First-principles data

reaction (Cp)* → CHCHCHCHCH* on Rh(111) precovered with 3.0 I per nm², 1.01 nm² cell by r2SCAN+rVV10//rev-vdW-DF2 (remark: the same calculation in rev-vdW-DF2 missed its lab check on clean surfaces' barriers; the slab's lower magnetic state isn't used) -> ETS − EIS, with the adsorbed reactant as initial state 1.28 eV, reverse activation barrier from the adsorbed product 0.84 eV, change in transition-state energy from the clean surface, with both energies relative to the gas 0.28 eV
ligand-exchange pathway from AlH(CH₃)₂ + Zn(C₂H₅)₂ to AlH(C₂H₅)(CH₃) + Zn(C₂H₅)(CH₃) in the gas phase by ωB97M-V//ωB97X-D3(BJ) (remark: not checked against measurements; the saddle lies below the separated products; part of the path wasn't followed, so the barrier may be higher) -> ΔH‡(298 K) from separated reactants on the singlet surface -41.8 kJ mol⁻¹
gaseous Ni(CO)2(thf), name: dicarbonyl(tetrahydrofuran)nickel by ωB97M-V without VV10//ωB97X-D3(BJ) -> total dipole moment 6.35 D
F-terminated amorphous Al₂O₃ (7.2 F nm⁻²), surface Al atom (bonded to F and 4 O, and to S of the adsorbate; 1.7 Å below the adsorbate-free surface's top heavy atom) beside intact adsorbed EtSH, coverage 0.90 per nm² by r2SCAN ΔSCF on r2SCAN+rVV10 geometries (remark: its lab check passed, but had no case like this; one small patch, and a learned potential made the glass; the surface is metastable, as it has a lower form; its calibration, in a metal, may not carry over; a bond of the surface opens) -> binding energy Eb of the aluminum 2p3/2 level with respect to the vacuum level of the surface without adsorbates (calibrated to one measured line) 81.58 eV
Ga-Zn-O in the amorphous phase (Ga:Zn at. ratio 5:1), Ga atom (neighbours O at 1.81, 1.86 and 1.87 Å; H at 1.65 Å; nearest metal Ga at 2.72 Å; 1.65 Å from the defect) at an O vacancy holding one H (charge 0; as H on metal; the missing O was bonded to 2 Ga and 1 Zn; nearest metals Ga at 1.8 Å, Zn at 2.0 Å, Ga at 2.2 Å, Ga at 2.6 Å and Ga at 2.8 Å) by HSE06 on r2SCAN geometries (remark: not checked against measurements; a learned potential made the glass; this method's Ga and In couplings were 30 to 70% too small in two measured radicals; the isotropic part lacks core polarization; this form is never the stable one in HSE06) -> a_iso for ⁶⁹Ga 64.7 MHz, smallest-magnitude principal value of the ⁶⁹Ga hyperfine tensor 50.8 MHz, intermediate-magnitude principal value of the ⁶⁹Ga hyperfine tensor 52.6 MHz, principal value of A(⁶⁹Ga) with the largest magnitude 90.7 MHz
interstitial O in amorphous In-Ga oxide (In:Ga = 1:1), at a site where it rests at charge 0 as a peroxide ion, with O bonded to Ga at 1.95 Å, and O bonded to Ga at 1.92 Å, Ga at 1.96 Å, Fermi level at the conduction band minimum, against ½O2 by HSE06 (remark: a learned potential made the glass; not checked against measurements, and a related check on crystals missed; one site in one model) -> E_form, charge state 0 0.96 eV, E_form, charge state -2 -0.95 eV
an isolated pair of neutral Re and Pt atoms, lowest electronic state found, relative to the separate atoms by scalar-relativistic r2SCAN (remark: not checked against measurements) -> pair interaction energy at an interatomic distance of 1 Å 303.7 eV
amorphous Ga-Zn oxide (Ga:Zn = 2:1), O atom (neighbours Ga at 1.84 Å (which has 4 O), Ga at 1.87 Å (5 O), Zn at 2.08 Å (4 O), Zn at 2.17 Å (5 O); 2.47 Å from the defect) at an O vacancy (charge +2; the missing O was bonded to 3 Ga; nearest metals Ga at 2.4 Å, Ga at 2.5 Å, Ga at 2.6 Å, Ga at 2.8 Å and Zn at 3.0 Å) by HSE06 on r2SCAN geometries (remark: such values missed their lab check; a learned potential made the glass; includes a lasting rearrangement of the glass) -> oxygen-17 quadrupolar coupling C_Q 3.32 MHz, asymmetry parameter of the nuclear quadrupole interaction 0.32
In-Zn-O in the amorphous phase (In:Zn at. ratio 1:3), O atom (bonded to 2 In and 2 Zn; 2.68 Å from the defect) at interstitial H (charge -1; as a hydroxyl; nearest metals Zn at 2.6 Å, In at 2.7 Å, In at 2.8 Å, Zn at 2.9 Å and Zn at 2.9 Å) by LAK on r2SCAN geometries (remark: such values missed their lab check; a learned potential made the glass; it may ionize in a larger cell; metals trap two of the electrons, and in HSE06 such forms are almost never as stable as charge +1) -> oxygen-17 quadrupolar coupling C_Q 3.17 MHz
θ-TaN(0001), with a full layer of NH in the places of the next N, Hf atom (in Cl3Hf; bonded to 3 Cl, and to 3 N of the surface) of the adsorbed product of the step N-H* + HfCl4 → N-HfCl3* + HCl, coverage 1.12 per nm² by RPBE ΔSCF on r2SCAN+rVV10 geometries (remark: its lab check passed, but had no case like this; an idealized termination; the slab is probably too thin, so it may be 0.4 eV off; its calibration, in a metal, may not carry over; the product may have lower forms; less sure for a transition metal in a compound) -> Hf 4f7/2 core-level binding energy (CLBE, Fermi-level reference, aligned to one measured peak) 15.47 eV
MnP-type NiSi(010) / 4 atomic planes of bcc Mo(110) / MnP-type NiSi(010) junction, listed from the bottom up, matched at 3:13:3 surface cells, strained by up to 3.3%, each crystal's close-packed rows turned from the last one's by 1° then 1° by PBEsol (remark: the same calculation in r2SCAN missed its lab check; an idealized interface; a lower structure may exist) -> work of adhesion of the interface between Mo and the upper NiSi 4.22 J/m^2
Y on Hf's site near the interface of monoclinic HfO2(001) on amorphous SiO2, 0.9 Å into the monoclinic HfO2 from interface 2, at a site bonded to 7 O by HSE06 (remark: one site in one model) -> integrated spin density in charge state 0 1 Bohr magnetons, shortest bond length of the Y atom, to O, charge state 0 2.049 Å, partial charge of the yttrium atom from intrinsic atomic orbitals, charge state 0 1.33 e, maximum Hirshfeld spin moment on a single atom (O), charge state 0 0.74 Bohr magnetons
splitting of chemisorbed SiF₃I into adsorbed SiF₃ and an iodine adatom on Si-terminated TaSi₂(10-12) by optB88-vdW//rev-vdW-DF2 (remark: not checked against measurements; the surface itself rearranges) -> ΔE_rxn (species adsorbed separately) -1.26 eV
Si(100)-p(2×2) (clean, buckled dimers), Cl atom (bonded to Si of the surface; one of 2 alike) of reacted SnCl4 (split into Cl2Sn (on Si) and 2 × Cl (on Si)), coverage 0.85 per nm² by r2SCAN ΔSCF on r2SCAN+rVV10 geometries (remark: its lab check passed, but had no case like this; other products may be lower) -> binding energy Eb of the chlorine 2p3/2 level with respect to the vacuum level of the surface without adsorbates (calibrated to one measured line) 204.15 eV
molybdenum disilicide in I4/mmm, Znᵢ by r2SCAN (remark: not checked against measurements; may not be converged with the cell's size) -> dissolution energy of Zn, referenced to bulk Zn 4.66 eV
gas-phase dissociative ionization e⁻ + MgCl(SMe) → MgCl⁺ + SMe + 2 e⁻ by PBE0-D3(BJ)//ωB97X-D3(BJ) (remark: not checked against measurements) -> thermochemical threshold at 0 K 10.86 eV
clean (110) surface of RuAl, Al atom (bonded to 2 C, and to 2 Ru of the surface) of intact adsorbed AlHMe2, coverage 1.00 per nm² by r2SCAN on r2SCAN+rVV10 geometries (remark: partly dissociated, with a bond stretched by over 18%; at best metastable, as a reacted form is lower) -> net Bader charge of the aluminum atom in the ground state 2.14 e, Bader charge on Al in the core-hole state, including the charge of the hole 1.53 e, adsorbate Bader electron gain in the core-hole state (overstates charge transfer) 1.29
a free-standing (110) film of 10 cation layers cut from rock salt (Fm-3m) MgO, 2×2 cell, with 2 × (O added as a peroxide) on each face per 50 Å² cell by LDA on r2SCAN+rVV10 geometries (remark: not checked against measurements) -> surface energy (mean of both faces, relative to the crystal and free O2 at 0 K) 2.12 J/m^2, energy relative to the bulk rock salt (Fm-3m) phase and free O2 at 0 K 328.0 meV per cation, surface peroxide formation energy E_f per extra O atom (bare slab reference, O₂ reservoir, negative if favorable) -0.666 eV, magnitude of the vacuum-level step across the film 0.00 eV
HfO₂ in the tetragonal P42/nmc phase, clamped to the polar phase's (101) plane at -2% biaxial strain, in its own lowest orientation by r2SCAN+rVV10 -> cell volume normalised by the number of cation sites 32.41 Å³, mean biaxial stress (tension positive) -7.7 GPa
gaseous GaMe3(OMe2), name: (dimethyl ether)trimethylgallium by ωB97M-V without VV10//ωB97X-D3(BJ) (remark: not checked against measurements) -> isotropic static electronic polarizability 15.0 Å³
an As dangling bond (backed by one Al, one Ga and one In) near the interface of Al2O3 on As-terminated In0.5Ga0.5As(001), 1.1 Å into the In0.5Ga0.5As from interface 1, the upper As-terminated (001) face of In0.5Ga0.5As against Al2O3, total charge 0, reaction: As-H → bare As + H on a nearby anion by HISS + transition-state theory with a kT/h prefactor (remark: one path at one site in one model; not checked against measurements) -> lg(kf/s⁻¹), ZPE-corrected, at 125 °C 1.7, lg(kf/s⁻¹), ZPE-corrected, at 400 °C 6.5
tetragonal HfO₂ (P42/nmc) with cation sites 3.12% occupied by Sn and O sites 1.56% vacant, uncompensated, stress-free, one quasi-random Hf31SnO63 cell by PBEsol (remark: the same calculation in r2SCAN+rVV10 missed its lab check) -> ΔE relative to the polar Pca2_1 phase 58.9 meV per formula unit
bare TiN(100), C atom (bonded to H, 2 C and Co; one of 2 alike) of intact adsorbed CoCp(CO)2, coverage 0.86 per nm² by RPBE ΔSCF on r2SCAN+rVV10 geometries (remark: its lab check passed, but had no case like this; partly dissociated, with a bond stretched by over 18%) -> C 1s core-level binding energy (CLBE, Fermi-level reference, aligned to one measured peak) 284.39 eV
In-Zn-O in the amorphous phase (In:Zn at. ratio 1:2), Zn atom (bonded to 4 O; 3.19 Å from the defect) at interstitial H (charge -1; as a hydroxyl; nearest metals Zn at 2.5 Å, Zn at 2.5 Å, Zn at 2.7 Å, In at 2.9 Å and Zn at 3.1 Å) by HSE06 on r2SCAN geometries (remark: such values missed their lab check; a learned potential made the glass; it may ionize in a larger cell; metals trap two of the electrons, and in HSE06 such forms are almost never as stable as charge +1; includes a lasting rearrangement of the glass) -> QCC C_Q for Zn-67 28.5 MHz
InGaZnO₄ (amorphous, low density, 5.24 g/cm³), Zn atom (bonded to 4 O; 3.98 Å from the defect) at an O vacancy holding one H (charge +1; as H on metal; the missing O was bonded to 1 In, 1 Ga and 1 Zn; nearest metals Zn at 1.8 Å, In at 2.0 Å, Ga at 2.8 Å, Zn at 3.0 Å and Zn at 3.3 Å) by HSE06 on r2SCAN geometries (remark: such values missed their lab check; a learned potential made the glass; the structure isn't a minimum in HSE06) -> QCC C_Q for Zn-67 -14.3 MHz
the product complex of the gas-phase reaction Hf(CH3O)(MeCp)2(CH3) + SiH(NH2)3 → HfH(CH3O)(MeCp)2 + Si(CH3)(NH2)3, singlet; second reactant: a molecular model of a hydride on nitride; surface modeled: silicon nitride by PBE0-D3(BJ)//ωB97X-D3(BJ) (remark: not checked against measurements) -> ΔH(298 K) relative to separated reactants -58.1 kJ mol⁻¹
FE Hf₀.₅Zr₀.₅O₂(001) (Pca2_1) between (001)-oriented iridium plates with no voltage across them, 8 cation planes thick, ordered alloy, fcc Ir strained to fit the film, abrupt single-domain model, polarization counted from cubic fluorite, at the interface that the polarization points away from by r2SCAN+rVV10 (remark: not checked against measurements; the electrode is strained by up to 7.4%; an electrode reconstructed) -> 2D density of O(film)···Ir(electrode) close contacts 11.4 per nm², d_min(O_film–Ir_electrode) 1.96 Å, average O(film)–Ir(electrode) contact distance 2.05 Å, 2D density of Zr(film)···Ir(electrode) close contacts 7.6 per nm², d_min(Zr_film–Ir_electrode) 2.99 Å, average Zr(film)–Ir(electrode) contact distance 3.19 Å
monoclinic (P21/c) ZrO2 with B on 12.5% of the cation sites and compensating vacancies on 3.12% of the O sites, stress-free, one quasi-random Zr28B4O62 cell by HSE06 (remark: not checked against measurements) -> smallest pseudocubic lattice constant 5.156 Å, intermediate pseudo-cubic cell parameter 5.164 Å, maximum pseudocubic lattice parameter 5.300 Å
[GeF₂(OH)₂(H₂O)₂] = [GeF₂(OH)₃]⁻ + H₂O + H⁺ in water by DLPNO-CCSD(T)/CBS//B3LYP-D4 plus ωB97M-V/SMD solvation with no outer waters and a literature proton hydration energy (remark: the same calculation in ωB97M-V/SMD missed its lab check; the method's mean absolute error on like measurements is 4.4 log units) -> −log₁₀ Ka (T = 25 °C) -6.3
C dangling bond (backed by three C, a C on a Si site of the top layer) with P in place of the C near the interface of SiO2 on the polar faces of 4H-SiC (model 4), 1.1 Å into the 4H-SiC from interface 1, the Si face, (0001), of 4H-SiC against SiO2 by HISS (remark: one site in one model; not checked against measurements) -> passivation reaction energy (negative if exothermic) exchanging atoms with black P and graphite (Fermi level at mid-gap of 4H-SiC) -2.99 eV
gas-phase dissociative ionization e⁻ + HfPhCl3 → HfCl3 + Ph⁺ + 2 e⁻ by B2GP-PLYP-D3(BJ)//ωB97X-D3(BJ) (remark: not checked against measurements) -> thermochemical threshold at 0 K 12.15 eV
gas-phase dissociation IrCp(CO)(SMe2) → IrCp(SMe2) + CO by ωB97M-V//ωB97X-D3(BJ) (remark: not checked against measurements; a ground state's spin is unsure) -> bond dissociation energy (BDE) at 0 K 2.86 eV